Compound  Symmetry  System  Theory  Remark  Result
orthorhombic Pd₃Nb₂Se₈  Pbam, no. 55  pressure: 6 GPa  PBEsol  -  computed bandgap energy 0.2 eV
tetragonal MnFePt₆  P4/mmm, no. 123  -  PET-OMat-S (machine-learned potential)  -  formation energy per atom -0.3 eV/atom
tetragonal Cu₅FBr₄  I4/mmm, no. 139  -  PBEsol  doubtful  DOS near E_F (about ±0.2 eV) 0.092 states/eV per atom
rhombohedral Zn₂HfSiO₆  R3, no. 146  -  PBE  -  harmonic mean of the directional hole effective masses 2.940 m_e
monoclinic Na₅LiF₆  C2/m, no. 12  -1% [100] uniaxial strain  PBEsol  -  mean atomic volume 12 Å3/atom
Ga4P2AsSb  R3m  -  GFN1-xTB (tight binding)  -  lowest Γ-point phonon frequency excluding acoustic modes (imaginary reported as negative) 27.16 cm-1
VReS2Se2  P3m1  on the lattice of MoReS2Se2  PBE+D3(BJ)  -  mean NN distance 2.408 Å; average of the 6 shortest interatomic distances from the V site 2.401 Å
Co3Pt3Cu2  R3m  -  revPBE  -  net magnetic moment μ 0.8 Bohr magnetons per atom